- CaMg2Cu9 [P63/mmc]: DFT (r2SCAN) number of electrons in occupied 3d states per Cu atom 9.8, band center ε_3d − E_F of occupied Cu states -3.18 eV
- KMnF3 [Pnma]: r²SCAN+U number of electrons in occupied 3p states per K atom 6.0, potassium 3p band centre (filled states only, valence band top at zero) -12.36 eV, number of electrons in occupied 3d states per Mn atom 5.2, manganese 3d band centre (filled states only, valence band top at zero) -1.56 eV, number of electrons in occupied 2p states per F atom 5.8, fluorine 2p band centre (filled states only, valence band top at zero) -4.09 eV
- NbNi15Al4 [P4/mmm]: DFT (r2SCAN) number of electrons in occupied 4d states per Nb atom 4.4, band center ε_4d − E_F of occupied Nb states -3.62 eV, number of electrons in occupied 3d states per Ni atom 8.9, band center ε_3d − E_F of occupied Ni states -2.09 eV, number of electrons in occupied 3p states per Al atom 2.4, band center ε_3p − E_F of occupied Al states -4.33 eV
- VNi7 [Fm-3m]: DFT (r2SCAN) number of electrons in occupied 3d states per V atom 3.9, band center ε_3d − E_F of occupied V states -2.86 eV, number of electrons in occupied 3d states per Ni atom 8.8, band center ε_3d − E_F of occupied Ni states -2.33 eV
- TmRhGe [Pnma]: DFT (r2SCAN) number of electrons in occupied 5d states per Tm atom 2.1, band center ε_5d − E_F of occupied Tm states -2.72 eV, number of electrons in occupied 4d states per Rh atom 8.3, band center ε_4d − E_F of occupied Rh states -2.79 eV, number of electrons in occupied 4s states per Ge atom 1.3, band center ε_4s − E_F of occupied Ge states -9.32 eV
- YPtZn2Al [Imm2]: DFT (r2SCAN) number of electrons in occupied 4d states per Y atom 2.2, band center ε_4d − E_F of occupied Y states -2.51 eV, number of electrons in occupied 5d states per Pt atom 9.1, band center ε_5d − E_F of occupied Pt states -3.74 eV, number of electrons in occupied 3d states per Zn atom 9.9, band center ε_3d − E_F of occupied Zn states -7.54 eV
- CsAg3Se2 [C2/m]: r²SCAN+rVV10 number of electrons in occupied 5p states per Cs atom 6.0, cesium 5p band centre (filled states only, valence band top at zero) -8.78 eV, number of electrons in occupied 4d states per Ag atom 9.8, silver 4d band centre (filled states only, valence band top at zero) -4.01 eV, number of electrons in occupied 4p states per Se atom 5.0, selenium 4p band centre (filled states only, valence band top at zero) -2.57 eV
- BaMgAl2Si [Imm2]: DFT (r2SCAN) number of electrons in occupied 5p states per Ba atom 6.0, band center ε_5p − E_F of occupied Ba states -13.80 eV, number of electrons in occupied 3p states per Al atom 2.6, band center ε_3p − E_F of occupied Al states -2.89 eV, number of electrons in occupied 3p states per Si atom 3.6, band center ε_3p − E_F of occupied Si states -2.82 eV
- Ba2LaSbO6 [R-3]: DFT (r2SCAN) number of electrons in occupied 5p states per Ba atom 5.9, barium 5p band centre (filled states only, valence band top at zero) -10.71 eV, number of electrons in occupied 5d states per La atom 1.4, lanthanum 5d band centre (filled states only, valence band top at zero) -2.19 eV, number of electrons in occupied 4f states per La atom 0.3, lanthanum 4f band centre (filled states only, valence band top at zero) -1.17 eV
- Pb2NpS4 [Pbam]: r²SCAN+rVV10 number of electrons in occupied 6s states per Pb atom 1.9, lead 6s band centre (filled states only, valence band top at zero) -7.15 eV, number of electrons in occupied 6p states per Pb atom 1.5, number of electrons in occupied 6d states per Np atom 2.2, number of electrons in occupied 5f states per Np atom 3.9, neptunium 5f band centre (filled states only, valence band top at zero) -1.09 eV
- Pd5Ga [Cmmm]: DFT (r2SCAN) number of electrons in occupied 4d states per Pd atom 9.3, band center ε_4d − E_F of occupied Pd states -2.63 eV, number of electrons in occupied 4s states per Ga atom 1.2, band center ε_4s − E_F of occupied Ga states -6.93 eV, number of electrons in occupied 4p states per Ga atom 2.0, band center ε_4p − E_F of occupied Ga states -3.92 eV
- LaBiSnO6 [P-31c]: DFT (r2SCAN) number of electrons in occupied 2p states per O atom 4.9, oxygen 2p band centre (filled states only, valence band top at zero) -1.54 eV